First-principles data

We ran r2SCAN+rVV10 on monoclinic KHPO3F [P21/c] and found that its formation energy is -2.30 eV per atom.

We ran HSEsol on tetragonal MgCdSiS4 [I-4] and found that its formation energy is -0.96 eV per atom.

We ran HSE06 on Rb2TeO3 [P-3m1] and found that its formation energy is -1.45 eV per atom.

When rhombohedral Pt2CuZn [R-3m] (without spin polarization) is calculated with r2SCAN, the formation energy is -0.41 eV per atom.

We ran r2SCAN on trigonal Li3Hf4As5 [P-3m1] and found that its formation energy is -0.95 eV per atom.

When trigonal Ca2SeBr2 [P-3m1] is calculated with r2SCAN+rVV10, the formation energy is -2.31 eV per atom.

We ran PBE on tetragonal Ca5As2Te [I4/mcm] and found that its formation energy is -1.12 eV per atom.

We ran r2SCAN on hexagonal Ti6Nb2Se [P-62m] and found that its formation energy is -0.16 eV per atom.